First-principles data

Task: estimate the PBEsol result for tetragonal MnIrPt6 [I4/mmm].
Answer: calculated band gap E_g 0.0 eV

Task: estimate the HSE06@PBE result for orthorhombic InGa5P6 [Pmm2].
Answer: calculated band gap E_g 2.1 eV

Task: estimate the r²SCAN50 result for Cd6SeTe5 [P3m1].
Answer: calculated band gap E_g 3.5 eV

Q: What does SCAN give for Zr3TiN [Pm-3m]?
A: The calculated band gap E_g is 0.0 eV.